Calculated properties

compound & system & method & remark & total spin magnetic moment [μB] \\
\hline
one Si atom on free-standing graphene with a four-atom hole (one C and its three neighbours) & at the transition state for passing through & r2SCAN+rVV10 & bonds of the sheet break open; the spin state depends on the k-mesh & 1 \\